[r2SCAN+rVV10] Br2Cl2K2Mg in I4/mmm: volume = 28.2 Å³ per atom
[a fit to the RPA's screening (on r2SCAN's bands)] Br2Ca2S in P-3m1: inverse range of the screening = 1.24 Å⁻¹
[r2SCAN+rVV10] CsS2O3 in C2: energy of formation = -1.49 eV per atom
[r²SCAN] La4Si3 in I-43d: volume = 29.1 Å³ per atom